compound; system; theory; remark; net areal density of W atoms added per cycle at 100 °C [atoms/nm²]
WCl6/(CH3)2NNH2 thermal ALD process for W on W(110); doses: 10 Pa for 2 s then 100 Pa for 10 s, with 5 s purges; a mean-field microkinetic model on optB88-vdW//rev-vdW-DF2 (worse than guessing on published processes); "this model missed its lab check; saturation is unsure, as dense layers rebuild the surface; no growth of W, with solid WCl4 favoured; that may be false, as this functional puts deposition too far uphill"; 0.00